With r2SCAN+D4, we obtain for hexagonal Kr (P63/mmc) an energy relative to the face-centred cubic (fcc) structure of 0.01 meV/atom.